Calculated properties

At the r2SCAN meta-GGA level, orthorhombic CoPtNi3Al3 (Amm2, no. 38) shows a V/N of 12.0 Å3/atom. At the TASK level, the Sb_Pt defect in FeSi-type PtAl (site fraction 1/16) shows a mean density of states in a window of roughly ±0.4 eV centred on E_F of 0.216 states/eV per atom. At the PBEsol+DMFT level, a (110) slab of cubic IrRhAl2 (Fm-3m, no. 225) (6.3 Å slab) shows a maximum dynamically screened moment of a d shell in the paramagnetic state of 0.073 μB, a largest instantaneous d-electron local moment of 1.125 μB and an effective mass enhancement of 1.050. According to r2SCAN meta-GGA, orthorhombic Zr5Ga2Sb (Fmmm, no. 69) has an a-axis length of 10.28 Å, a lattice parameter b of 10.28 Å and a c-axis length of 12.62 Å. At the HSE06 hybrid DFT level, a (110) slab of orthorhombic Hf2NiC (Cmcm, no. 63) (6.5 Å slab) shows a theoretical band gap of 0.00 eV. At the MS-B86bl level, tetragonal Nb5Ru3 (P4/mmm, no. 123) (remark: doubtful: it includes the strain energy of another functional's geometry) shows a heat of formation of -0.19 eV atom⁻¹. At the PET-MAD-S 1.6+D3(BJ) (machine-learned potential) level, monoclinic Sb4STe5 (C2/m, no. 12) shows a V/N of 31.5 Å3/atom. At the WC level, a (001)-cut slab of Au6Cu5In (roughly 13 Å in thickness, a {110} face of the cubic parent, outermost gold substituted with silver) shows a mean density of states in a window of roughly ±0.2 eV centred on E_F of 0.276 states/eV per atom. At the DFT (PBEsol) level, rhombohedral Ti3Nb3Pt2 (R32, no. 155) shows a power reflection coefficient at 589 nm of 70.92 %, a real refractive index (589 nm) of 3.118, an imaginary refractive index (589 nm) of 5.093, a real refractive index (193 nm) of 1.228 and an imaginary refractive index (193 nm) of 2.617. At the DFT (PBEsol) level, tetragonal BaMoFeP2 (I-4m2, no. 119) shows a V/N of 19.3 Å3/atom. At the r2SCAN+SOC level, tetragonal RhAg2Zn3 (P4/mmm, no. 123) shows a theoretical band gap of 0.00 eV. According to r2SCAN meta-GGA, a (110)-cut slab of Cu4Al (roughly 12 Å in thickness, a {210} face of the cubic parent, outermost copper substituted with iridium) has a workfunction of 4.69 eV.